First-principles data

GaAlPSb in P3m1
functional: r2SCAN
volume: 24.5 Å³ per atom

BaSrF2Cl2 in Imma, +1% uniaxial strain along [010], other dimensions held
functional: r²SCAN+D4
calculated band gap: 6.24 eV

Ti4AgCu3 in Amm2, #38, under biaxial strain of +1% in the (001) plane
functional: PBEsol
longest distance from Ag to its first shell of neighbours: 2.720 Å
strain normal to the (001) plane: -1.147 %

WSeTe in P63mc, #186
functional: PBE+D3(BJ)
lattice constant a: 3.387 Å
lattice constant c: 13.24 Å
density: 9.858 g/cm³
mean distance to the nearest neighbour: 2.603 Å
shortest distance from W to its first shell of neighbours: 2.545 Å
longest distance from W to its first shell of neighbours: 2.717 Å

Ta2SiS2 in R-3m, #166
functional: PBE+D3(BJ)
formation energy: -0.65 eV per atom

zinc monoxide (ZnO)
functional: GLLB-SC
hole mass (harmonic mean over directions): 0.578 m_e
lab value: hole mass = 0.59 m_e (overall value)

BaPbTi2O6 in Amm2, #38, under biaxial strain of -0.75% in the (001) plane
functional: PBEsol
longest distance from Ti to its first shell of neighbours: 2.154 Å
strain normal to the (001) plane: 0.499 %

In7AlN8 in Pm, #6
functional: PET-OMAD-S (machine-learned potential)
elastic Debye temperature: 391.9 K

Bi3SbSeTe5 in Cm, #8, under biaxial strain of +2% in the (100) plane
functional: PBE+D3(BJ)
volume: 32.8 Å³ per atom

In3PAs2 in I-4m2
functional: LDA
bulk modulus: 64 GPa

BaPdF4 in I4/mcm, #140, under biaxial strain of -2.25% in the (110) plane
functional: PBE
lattice constant a: 6.283 Å
lattice constant c: 10.77 Å
density: 5.002 g/cm³
mean distance to the nearest neighbour: 2.106 Å
shortest distance from Pd to its first shell of neighbours: 1.991 Å
longest distance from Pd to its first shell of neighbours: 1.995 Å
lab value: unstrained BaPdF4 (KBrF4 type, I4/mcm): a = 6.12, c = 10.981 Å, density = 5.16 g/cm³ (X-ray)

AlBP2 in Pmma, #51
functional: revTPSS
remark: doubtful
density of states within about 0.2 eV of the Fermi level: 0.030 states/eV per atom

ZnGeI6, isolated sheet
functional: PBE
mean distance to the nearest neighbour: 2.801 Å
height between the outermost atoms: 3.265 Å
lattice constant a: 7.130 Å
mean distance from the I site to its 2 nearest neighbours: 2.822 Å

WTaSe2Te2 in P-6m2
functional: PBE
remark: doubtful: it includes the strain energy of another functional's geometry
formation energy: -0.46 eV per atom

hafnium titanate (HfTiO4) in P21/m, #11
functional: r2SCAN
electron effective mass: 1.52 electron masses

AgInCuSn in Pm, #6, biaxially strained by +2.4% in the (001) plane, cell otherwise fixed
functional: PBEsol
density of states within about 0.2 eV of the Fermi level: 0.357 states/eV per atom

HfRuN2 in P-6m2
functional: rSCAN
volume: 10.9 Å³ per atom

Na2Hg2CS in P-6m2, #187
functional: LDA
volume: 19.8 Å³ per atom

HfSi7C8 in P3m1, #156
functional: PBEsol
volume: 11.0 Å³ per atom

Bi2Sb2S3Te3 in R3m, #160, biaxially strained by +3% in the (001) plane, cell otherwise fixed
functional: LDA
energy relative to the unstrained cell: 17.96 meV/atom
mean in-plane stress, positive in tension: 3.248 GPa

spinel MgLu2S4
functional: PBE+D3(BJ)
calculated smallest direct gap: 1.717 eV

WO3 in Pm-3m
functional: PBEsol
calculated smallest direct gap: 1.589 eV
lab value: WO3 (P21/c): smallest direct gap = 3.5 eV (direct optical gap, photoelectrochemical)

Pb2TiNbO6 in P4/mmm
functional: PBEsol
lattice constant a: 3.984 Å
lattice constant c: 7.962 Å
density: 8.555 g/cm³
mean distance to the nearest neighbour: 2.131 Å
shortest distance from O to its first shell of neighbours: 1.973 Å
longest distance from O to its first shell of neighbours: 2.008 Å

Ni2GeSi in Pmc21, #26
functional: PBEsol
density of states within about 0.2 eV of the Fermi level: 0.271 states/eV per atom

Ge3Si in P63mc
functional: PBE0
calculated smallest direct gap: 1.599 eV

WMo in Pmm2, -1.2% uniaxial strain along [010]
functional: PBEsol
calculated band gap: 0.00 eV

zinc silicon nitride (ZnSiN2) in P-6m2, #187
functional: PBEsol+D3+SOC
density of states within about 0.2 eV of the Fermi level: 0.272 states/eV per atom
mean Fermi velocity: 5.113 10⁵ m/s

RuCoNiAl6 in P3m1
functional: PBEsol
density of states within about 0.2 eV of the Fermi level: 0.514 states/eV per atom

Ca2ZrSnO6 in Amm2, #38
functional: PBE
electron effective mass: 0.49 electron masses

fluorite-type cobalt disilicide
functional: PBEsol
lattice constant a: 5.327 Å
density: 5.059 g/cm³
mean distance to the nearest neighbour: 2.306 Å
shortest distance from Si to its first shell of neighbours: 2.306 Å
longest distance from Si to its first shell of neighbours: 2.306 Å
lab value: a = 5.35 Å (C1), density = 4.95 g/cm³ (cubic)

InGaAlAs3 in P63mc, #186
functional: r2SCAN
transverse speed of sound in a polycrystal: 2.781 km/s
elastic Debye temperature: 316.3 K

magnesium monoxide (MgO)
functional: r2SCAN
formation energy: -2.97 eV per atom
lab value: formation enthalpy = -601.7 kJ/mol, or -3.118 eV/atom (NaCl type, 298 K)